{"compound": "Ge1 O5 Pb1 Ti1", "space_group": "C2/c, monoclinic", "method": "GGA-PBEsol", "onset of strong absorption (10 per μm) [eV]": 2.794, "reflectance at 589 nm [%]": 22.27, "refractive index at 589 nm": 2.787, "extinction coefficient at 589 nm": 0.013, "refractive index at 193 nm": 2.183, "extinction coefficient at 193 nm": 1.315}
{"compound": "La1 O1 S1", "space_group": "Cmce, orthorhombic", "method": "GW (G₀W₀@HSE06)", "onset of strong absorption (10 per μm) [eV]": 5.156, "reflectance at 589 nm [%]": 14.44, "refractive index at 589 nm": 2.226, "extinction coefficient at 589 nm": 0.000, "refractive index at 193 nm": 3.264, "extinction coefficient at 193 nm": 0.873}
{"compound": "Al2 As2 O1 Rb2", "space_group": "C2/m, monoclinic", "method": "HSE", "onset of strong absorption (10 per μm) [eV]": 3.571, "reflectance at 589 nm [%]": 17.95, "refractive index at 589 nm": 2.470, "extinction coefficient at 589 nm": 0.000, "refractive index at 193 nm": 1.982, "extinction coefficient at 193 nm": 1.708}
{"compound": "bismuth arsenate", "space_group": "I4_1/amd, tetragonal", "method": "r²SCAN", "onset of strong absorption (10 per μm) [eV]": 4.047, "reflectance at 589 nm [%]": 13.92, "refractive index at 589 nm": 2.190, "extinction coefficient at 589 nm": 0.000, "refractive index at 193 nm": 2.160, "extinction coefficient at 193 nm": 1.107, "experiment": "BiAsO4 (tetrarooseveltite, scheelite type, I41/a): refractive index = 2.2 (at 589 nm, mean index)"}
{"compound": "Cd3 Mn1 S3 Se1", "space_group": "Amm2, orthorhombic", "method": "HSE", "onset of strong absorption (10 per μm) [eV]": 3.432, "reflectance at 589 nm [%]": 20.28, "refractive index at 589 nm": 2.637, "extinction coefficient at 589 nm": 0.054, "refractive index at 193 nm": 2.516, "extinction coefficient at 193 nm": 1.235}
{"compound": "SiC", "space_group": "P3m1", "system": "+0.75% shear strain between [11-20] and [0001]", "method": "SCAN0", "onset of strong absorption (10 per μm) [eV]": 6.569, "reflectance at 589 nm [%]": 17.23, "refractive index at 589 nm": 2.420, "extinction coefficient at 589 nm": 0.000, "refractive index at 193 nm": 3.224, "extinction coefficient at 193 nm": 0.118, "experiment": "unstrained SiC (4H, P63mc): refractive index = 2.698 (at 498 nm)"}
{"compound": "cubic antiperovskite Ca3GeO", "space_group": "Pm-3m", "system": "at 4 GPa", "method": "HSE", "onset of strong absorption (10 per μm) [eV]": 1.450, "reflectance at 589 nm [%]": 31.55, "refractive index at 589 nm": 3.205, "extinction coefficient at 589 nm": 1.022, "refractive index at 193 nm": 0.975}
{"compound": "Ge3 Pb1 Te4", "space_group": "R3m, rhombohedral", "system": "at 2 GPa", "method": "HSE", "onset of strong absorption (10 per μm) [eV]": 1.313, "reflectance at 589 nm [%]": 59.22, "refractive index at 589 nm": 5.237, "extinction coefficient at 589 nm": 3.531, "refractive index at 193 nm": 1.406, "extinction coefficient at 193 nm": 2.228}